| Compound | Symmetry | Functional | Result |
|---|---|---|---|
| hexagonal C2 Mn1 Sc1 | P6₃/mmc | DFT-r2SCAN | bare intraband plasma frequency ħω_p 2.22 eV; lowest plasmon energy ħω_pl 9.29 eV; opaque-surface solar absorptance α_sol 56 %; visible light transmittance of a 10 nm film 32 %; interband ε2 averaged over 800–2500 nm 16 |
| monoclinic Al2 Ba2 Ga1 | C2/m | DFT-r2SCAN | imaginary part of the interband dielectric function at 3 eV 11; imaginary part of the interband dielectric function at 5 eV 5.0 |
| Ba4Mn3HfO12 | R-3m | r2SCAN+U shifted to the HSE06 gap | static refractive index n(0) 2.19; ε_inf 4.81; refractive index at a wavelength of 589 nm 2.27; zero-frequency electronic birefringence Δn(0) 0.096; refractive-index anisotropy at 589 nm 0.115; V-number 20 |
| tetragonal Hf1 Ir2 Li2 Sn2 Ti1 | P4̄m2 | r2SCAN shifted to the HSE06 gap | calculated onset–gap separation (E_onset − E_gap) 0.41 eV; optical absorption edge at 10 μm⁻¹ (direct transitions only) 2.33 eV; direct absorption coefficient at 589 nm 0.060 per μm; ideal solar conversion efficiency of a 0.5 micron thick PV cell without phonon-assisted absorption 15.2 % |
| tetragonal Ga1 Ni5 Zn2 | I4/mmm | DFT-r2SCAN | average QTAIM atomic volume of Ni 11.4 Å³; average QTAIM atomic volume of Zn 11.0 Å³; average QTAIM atomic volume of Ga 11.2 Å³ |
| Ba3SrGa3 | P63/mmc | DFT-r2SCAN | imaginary part of the interband dielectric function at 3 eV 13; imaginary part of the interband dielectric function at 5 eV 3.7 |
| tetragonal In5 Pa1 Rh1 | P4/mmm | DFT-r2SCAN | average QTAIM atomic volume of Pa 23.7 Å³; average QTAIM atomic volume of Rh 21.4 Å³; average QTAIM atomic volume of In 23.3 Å³ |
| rhombohedral CaSe (calcium monoselenide) | R3m | r2SCAN+rVV10 | average QTAIM atomic volume of Ca 14.1 Å³; average QTAIM atomic volume of Se 38.1 Å³ |
| orthorhombic Cu1 Y1 Zn3 | Cmcm | DFT-r2SCAN | volume 17 Å3/atom |
| orthorhombic BaLaInO₄ (barium lanthanum indate) | Pca2₁ | DFT-r2SCAN | single-crystal elastic constant C44 48.2 GPa; single-crystal elastic constant C55 51.9 GPa; single-crystal elastic constant C66 50.5 GPa |
| C6H11N3O3 | P21 | r2SCAN+rVV10 | mean Bader effective charge QB of C 0.79 e; mean Bader effective charge QB of H 0.20 e; mean Bader effective charge QB of O -1.26 e; mean Bader effective charge QB of N -1.05 e |
| rhombohedral Cr1 F6 Ni1 | R3̄ | r2SCAN+U | B0 37 GPa |